DFT results

| compound | system | functional | remark | E_a,des of the gaseous product at 250 °C (Arrhenius) [eV] | log10 of the rate coefficient for desorption of the gaseous product in s⁻¹ at 250 °C |
|---|---|---|---|---|---|
| amorphous SiO2 surface with an OH density of 4.1 nm⁻² | reaction C2H5O* + H2O → EtOH + OH* at a full inhibitor layer of ethanol (bound by EtOH + OH* → C2H5O* + H2O; 3.4 per nm²), 1.45 nm² supercell, gas pressure 10 Pa | transition-state theory on optB88-vdW//r²SCAN+rVV10 | r2SCAN+rVV10 missed its lab check on layers' densities and losses; one patch of a glass that a learned potential made; the slab has a lower form | 0.61 | 10.4 |